| Crystal | Space group | System | Method | Remark | Quadrupole coupling eQVzz/h of ⁶⁷Zn [MHz] | Net spin on the atom (in its Voronoi cell) [electrons] |
|---|---|---|---|---|---|---|
| diamond cubic Si | Fd-3m, no. 227 | (Li_i–Zn_Si) defect complex, charge 0, spin 1/2, about C1 symmetry, nucleus: Zn with 4 Si at 2.31 to 2.50 Å and 1 Li at 2.38 Å, part of the defect, 2.5 Å from the atom with the most spin | r2SCAN on HSE06 geometries | probably depends on the cell's size | 25.9 | 0.071 |
| wurtzite OZn | P63mc, no. 186 | (V_O–Cu_Zn) defect complex, charge 0, spin 1/2, about Cs symmetry, nucleus: Zn with 3 O at 2.00 to 2.01 Å, 2.99 Å from the atom with the most spin | r2SCAN on HSE06 geometries | this charge is never the stable one | 7.36 | 0.023 |
| monoclinic GaInO4Zn | P2/m, no. 10 | (Li_Zn–Li_Zn) defect complex, Ga and Zn ordered in rows, charge -1, spin 1/2, about Cs symmetry, nucleus: Zn with 4 O at 1.96 to 2.03 Å, 4.11 Å from the atom with the most spin, mean of 2 alike | PBEsol on HSE06 geometries | - | -7.88 | 0.004 |